First-principles data

With r2SCAN+rVV10, we obtain for HF/a-HfO2 (coverage 0.8 nm⁻², clean starting surface) (1.20 nm² cell) (remark: one patch of a glass that a learned potential made) an average Bader charge, before surface modification, on surface Hf atoms that receive 1 added F of 2.67 e, a q_Hf from Bader analysis, averaged over surface Hf with 1 bonded added F, after modification of 2.75 e, an average initial length of the Hf–O back bonds left unbroken by the modification, for surface Hf atoms that bond to 1 added F of 2.064 Å and a mean Hf–O back-bond length after modification, intact back bonds of surface Hf bonded to 1 added F of 2.147 Å.

With r2SCAN+rVV10, we obtain for a rearranged form of amorphous Si3N4 with F and NH, after replacing 5.2 N per nm² by 3 F each (1.16 nm² cell) (remark: a rebuilt layer, which a real surface needn't reach; one patch of a glass that a learned potential made) an average Bader charge, before surface modification, on surface Si atoms that receive 1 added F of 3.21 e, a q_Si from Bader analysis, averaged over surface Si with 1 bonded added F, after modification of 3.26 e, an average initial length of the Si–N back bonds left unbroken by the modification, for surface Si atoms that bond to 1 added F of 1.740 Å and a mean Si–N back-bond length after modification, intact back bonds of surface Si bonded to 1 added F of 1.725 Å.